First-principles data

Formula	Space group	Case	Functional	Remark	Result
am-Ga$_{2}$O$_{3}$	-	O atom (bonded to 3 Ga; 2.67 Å from the defect) at an O vacancy holding two H (charge +2; as one H on metal and a hydroxyl; the missing O was bonded to 3 Ga; nearest metals Ga at 1.8 Å, Ga at 1.8 Å, Ga at 2.6 Å, Ga at 3.1 Å and Ga at 3.5 Å)	HSE06 on r2SCAN geometries	such values missed their lab check; a learned potential made the glass	quadrupole coupling C_Q of ¹⁷O 6.42 MHz
ZrN	#225	vacancy-assisted Al migration, substituting for N, as a complex with a vacant N site	r²SCAN	this method missed its lab check	activation energy of diffusion at a fixed vacancy concentration 2.32 eV
Ti$_{3}$B$_{4}$	#71	crystal structure from r²SCAN, cell edges a, b, c in order of increasing length	r2SCAN + Boltzmann transport with a constant mean free path	this method missed its lab check; so anisotropic that a polycrystal's value can lie far from the mean	apparent carrier density from the size of the mean Hall coefficient at 295 K 4.59 ×10²² cm⁻³; Hall mobility at 295 K per nm of mean free path 0.971 cm²/(V s)
adsorbate-free monoclinic HfO$_{2}$(001) surface	-	ordered monolayer of the thiol C6H6S (R-SH → RS* + H*, R = phenyl, H* on a surface anion), areal density 2.53 nm⁻², 2-molecule supercell	BEEF-vdW on rev-vdW-DF2 geometries	this kind of calculation missed its lab check; such changes were mostly too negative; includes a rearrangement of the surface	change in work function on coating (the step in the vacuum level, with no band bending) -0.62 eV
romarchite (SnO)	-	Ge$_\text{Sn}$ defect, μ$_{i}$ = μ$_{i}$(pure element) for every species	HSE06	an unsure finite-size correction; not checked against measurements	formation energy with Fermi level in mid gap 0.47 eV; most stable charge with Fermi level in mid gap 0.00 e; formation energy with Fermi level at valence band top (charge 0) 0.47 eV
TaF5* + AlCl3* -> AlCl3F* + TaF4* on Al-terminated Al3Ta (110)	-	-	rev-vdW-DF2	this method missed its lab check	activation barrier from the separately adsorbed reactants 0.28 eV
ZrO$_{2}$ in non-crystalline form	-	reaction Zr-O + NH3 → Zr-NH2 + H-O of one molecule with one Zr-O bond, representative scissile bond of 2.02 Å, attacked Zr center 7-fold coordinated by O, departing O 3-fold by Zr, angled 107° and 145° from that bond	r2SCAN+rVV10	barely checked against measurements; a learned potential made the glass; other bonds change too; probably about 0.2 eV too low, to judge by coupled cluster on molecules; the search is unsure in glasses with a metal; the attacked bond doesn't fully break	transition-state energy (relative to the free gas and the empty glass) 2.88 eV
w-Al$_{0.67}$Sc$_{0.33}$N(0001) capacitor (Al(111) electrodes, shorted, V = 0)	-	8 cation planes thick, ordered alloy with zigzag chains of the rarer cation, fcc Al strained to fit the film, abrupt single-domain model, with 1/3 F added for each outermost cation at its top interface, polarized toward the top interface	RPBE on r2SCAN+rVV10 geometries	the same calculation in HSE06 missed its lab check; an electrode reconstructed	electron barrier (interface that the polarization points away from) 0.66 eV; electron barrier (interface that the polarization points toward) 0.59 eV; hole barrier (interface that the polarization points away from) 2.21 eV; hole barrier (interface that the polarization points toward) 2.27 eV
gas-phase dissociative electron attachment e⁻ + Si(nBu)Cl3 → SiCl3⁻ + nBu	-	-	r2SCAN-D4//ωB97X-D3(BJ)	not checked against measurements	thermochemical threshold energy at 0 K 0.85 eV
aqueous cleavage of the Si-O bond of SiF2-O in the ring SiF2O(SiH2O)3 (a cluster model of SiO2) by F⁻	-	associative pathway, 3 additional explicit waters, etchant concentration 1 mol/L	ωB97M-V/SMD//B3LYP-D4	this method missed its lab check; in ωB97M-V/SMD it lies below a neighboring minimum, so is no barrier from that side	Gibbs energy of the first transition state relative to the separated reactants (Si-F forms, 25 °C) 12.5 kJ/mol
amorphous phase of InGaZnO$_{4}$ (270 K/ps quench)	-	Zn atom (bonded to 3 O and 1 H; to 4 O without the defect; 1.76 Å from the defect) at an O vacancy holding one H (charge -1; as H on metal; the missing O was bonded to 1 In, 1 Ga and 2 Zn; nearest metals Zn at 1.8 Å, In at 2.0 Å, Ga at 2.2 Å, Zn at 2.3 Å and In at 3.4 Å)	r²SCAN	such values missed their lab check; a learned potential made the glass; it may ionize in a larger cell; metals trap two of the electrons, and in HSE06 such forms are almost never as stable as charge +1; includes a lasting rearrangement of the glass	quadrupole coupling C_Q of ⁶⁷Zn 18.7 MHz; field-gradient asymmetry η 0.39
RuAl	Pm-3m	Ag on Al's site	r²SCAN	not checked against measurements	formation energy relative to that of Ag's most stable site (extreme Ru-rich limit, where a native defect costs no energy) 1.08 eV; formation energy relative to that of Ag's most stable site (extreme Al-rich limit, where a native defect costs no energy) 2.98 eV; formation energy relative to that of Ag's most stable site (chemical potentials midway between their two extremes) 2.03 eV
non-crystalline In-Zn oxide of metal composition In:Zn = 2:1	-	metal atom (of those within 4 Å) whose 1s level changes most at an O vacancy (charge +2)	HSE06 on r2SCAN geometries	such values missed their lab check, which had only other elements; a learned potential made the glass; some sites include a lasting rearrangement of the glass	size of the quadrupole coupling C_Q of ¹¹⁵In (mean over 5 sites where that is In) 239 MHz; size of the quadrupole coupling C_Q of ¹¹⁵In (lowest of 5 sites where that is In) 178 MHz; size of the quadrupole coupling C_Q of ¹¹⁵In (highest of 5 sites where that is In) 367 MHz; scatter (1σ) of the size of the quadrupole coupling C_Q of ¹¹⁵In (over 5 sites where that is In) 74 MHz
amorphous indium gallium zinc oxide with an atomic ratio of In:Ga:Zn = 1:3:2	-	O atom (bonded to 1 In, 1 Ga and 1 Zn; to 1 Ga and 2 Zn without the defect; 2.87 Å from the defect) at an O vacancy (charge +2; the missing O was bonded to 2 In and 2 Zn; nearest metals In at 2.0 Å, In at 2.2 Å, Zn at 2.7 Å, Zn at 3.2 Å and Zn at 3.7 Å)	LAK on r2SCAN geometries	such values missed their lab check; a learned potential made the glass	quadrupole coupling C_Q of ¹⁷O 4.65 MHz
dissociation of Ta(NH$_{3}$)F$_{5}$* into Ta(NH$_{2}$)F$_{5}$* and H* on N-terminated ε-TaN(10-11)	-	-	r2SCAN+rVV10//rev-vdW-DF2	this method puts whole depositions too far uphill; a bond is so stretched that an adsorbate may be little more than its pieces	reaction energy (each species adsorbed separately) -0.67 eV
ScF3(100) at its fivefold site	-	reaction Sc* + F* + Zn(C2H5)2(g) → Sc(C2H5)* + ZnF(C2H5)(g) at a top Sc atom (originally bonded to 5 F), 1.62 nm² cell	ωB97M-V//r2SCAN+rVV10	not checked against measurements	reaction energy of the ligand's uptake 1.65 eV
BaRh2Ge2	I4/mmm	r2SCAN structure	r2SCAN + Boltzmann transport with a constant mean free path	this method missed its lab check; the mean Hall coefficient's sign depends on the scattering that is assumed; the bands' parts of the mean Hall coefficient nearly cancel, so unequal scattering could change even its sign	ordinary weak-field Hall coefficient at 295 K (negative if electron-like) (field along a) 7.75 ×10⁻¹⁰ m³/C; ordinary weak-field Hall coefficient at 295 K (negative if electron-like) (field along c) -18.7 ×10⁻¹⁰ m³/C; ordinary weak-field Hall coefficient at 295 K (negative if electron-like) (averaged over directions) -1.08 ×10⁻¹⁰ m³/C
H-precovered Si(001)-(2×1), reaction site excepted, with one As atom in the subsurface directly under the site	-	reaction Cl* + H* → HCl(g) (recombinative desorption) at neighbouring atoms of two dimers in one row (Si-Cl and Si-H), 2.36 nm² supercell	RPBE//r2SCAN+rVV10	not checked against measurements	reaction energy (to the separated products) 1.66 eV; reaction energy (to the adsorbed products, before desorption) 1.69 eV; desorption energy of the gaseous product -0.02 eV
Ir(111) with adsorbed CCHCHCHCC	-	-	optB88-vdW//rev-vdW-DF2	the same calculation in rev-vdW-DF2 missed its lab check	formation energy (against CH4(g) and H2(g)) 6.34 eV
reaction Cu(hfac)2* → Cu(CF3C(O)CC(CF3)O)(hfac)* + H* on Al-terminated θ-CuAl2(001) precovered with 3.8 CH3 per nm²	-	1.83 nm² cell, hfac: hexafluoroacetylacetonate	RPBE//rev-vdW-DF2	the surface itself rearranges; the search may have missed a lower arrangement of the layer; it binds differently on the clean surface	energy of the transition state less that on the clean surface, both relative to the gas 2.20 eV
otherwise H-covered Si0.5Ge0.5(001)-2×1	-	reaction Ge2H6(g) → GeH3* + GeH3* (dissociative adsorption) at the two atoms of one dimer (bare Si and bare Si), 2.46 nm² cell	transition-state theory on r2SCAN+rVV10	this method missed its lab check on barriers; a lower path may exist; one random arrangement of the alloy	log10 of the rate of crossing the barrier in s⁻¹ (from the gas at 1 Torr, per free site, 400 °C) 0.0; log10 of the rate of crossing the barrier in s⁻¹ (from the gas at 1 Torr, per free site, 600 °C) 0.4; log10 of the rate of crossing the barrier in s⁻¹ (from the gas at 1 Torr, per free site, 800 °C) 0.6; log10 of the rate of crossing the barrier in s⁻¹ (from the gas at 1 Torr, per free site, 1000 °C) 0.9; log10 of the rate constant of crossing the barrier in s⁻¹ (from the adsorbed state, 400 °C) 7.6; log10 of the rate constant of crossing the barrier in s⁻¹ (from the adsorbed state, 600 °C) 8.6
the gas-phase dissociation Ge(O)H⁻ → GeO⁻ + H	-	-	ωB97M-V//ωB97X-D3(BJ)	not checked against measurements	dissociation energy at 0 K 2.59 eV
the reaction Mo(NH2)Br3* → Mo(NH)Br3* + H* on Mo/N-terminated β-Mo2N(001)	-	-	r2SCAN+rVV10//rev-vdW-DF2	this method puts whole depositions too far uphill; may include the slab's own magnetism; the program warned about an electronic state	reaction energy (each species adsorbed separately) 0.36 eV
bromellite (BeO)	-	Ge$_\text{Be}$ defect	r²SCAN	-	unpaired electrons (charge +2) 0.0; unpaired electrons (charge +1) 1; unpaired electrons (charge 0) 0.0; unpaired electrons (charge -1) 1; unpaired electrons (charge -2) 0.0; unpaired electrons (charge -3) 1
EI fragmentation PtCl2(CO)2 + e⁻ → [CO]⁺ + PtCl2(CO) + 2e⁻ (gas phase)	-	-	ωB97M-V//ωB97X-D3(BJ)	not checked against measurements	thermochemical threshold energy at 0 K 15.94 eV
Pt adatom on suspended graphene with a 5-7 tilt grain boundary (misorientation angle 21.8°)	-	saddle-point geometry for through-sheet diffusion	r2SCAN+rVV10	the spin state depends on the k-mesh	Hirshfeld moment of Pt 0.25 μB; net spin moment 1.38 μB
the reaction SiCl3N(C(CH3)(NCH3))(CH3)* → Me-amd* + SiCl3* on Si-terminated MnP-type RhSi(011) (axes b < a < c)	-	Me-amd: N,N'-dimethylacetamidinate	r2SCAN+rVV10//rev-vdW-DF2	not checked against measurements; a lower, chelated state may have been missed	reaction energy (each species adsorbed separately) -1.15 eV
gas-phase dissociation Hf(MeCp)⁺ → Hf + MeCp⁺	-	-	ωB97M-V//ωB97X-D3(BJ)	not checked against measurements; a ground state's spin is unsure; spin-contaminated; an atom's spin-orbit lowering may be too small	dissociation energy at 0 K 6.27 eV
surface reaction N(CH$_{3}$)$_{2}$(ads) + N$_{2}$H$_{4}$(ads) → HN(CH$_{3}$)$_{2}$(ads) + NH$_{2}$NH(ads) on W(110)	-	-	harmonic transition-state theory on r2SCAN+rVV10//rev-vdW-DF2	the same calculation in rev-vdW-DF2 missed its lab check on barriers	log10 of the forward rate constant in s⁻¹ (200 °C, per site at unit coverages) 7.0; log10 of the forward rate constant in s⁻¹ (300 °C, per site at unit coverages) 8.0; log10 of the forward rate constant in s⁻¹ (400 °C, per site at unit coverages) 8.7; log10 of the backward rate constant in s⁻¹ (300 °C, per site at unit coverages) 3.1
single Bi atom on a freestanding h-BN monolayer with a tetravacancy made by removing one boron atom and its three nearest neighbours	-	-	r2SCAN+rVV10	this method missed its lab check	binding energy (at its deepest site, against the free atom, positive if bound) 1.18 eV; energy relative to the free atom (at the transition state for passing through) 1.99 eV; energy relative to bulk Bi (at its deepest site) 1.36 eV; energy relative to bulk Bi (at the transition state for passing through) 4.54 eV; energy relative to an adatom on the pristine sheet (at its deepest site) -1.01 eV; energy relative to an adatom on the pristine sheet (at the transition state for passing through) 2.17 eV
ScPtZn	#63	geometry optimized at the r²SCAN level, axis convention a < c < b	r²SCAN	-	mean Fermi velocity 6.68 ×10⁵ m/s
splitting of a free InF(NH$_{2}$) molecule into neutral In(NH$_{2}$) and F fragments	-	-	B2GP-PLYP-D3(BJ)//ωB97X-D3(BJ)	not checked against measurements	bond dissociation energy at 0 K 3.05 eV